We ran CHGNet 0.3.0 (machine-learned potential) on the (110) surface of zinc-blende InP (space group F-43m) (6.2 Å film) and found that its surface energy σ is 0.22 J m⁻². When it is measured, the surface energy is 0.86 J/m² (single crystal, (110) face, indentation bend fracture).

We ran LDA on Zn₄MgS₅ (112̄0) (space group R3m) (film 3.9 angstroms in thickness) (remark: doubtful: it includes the strain energy of another functional's geometry) and found that its surface energy σ is 0.61 J m⁻².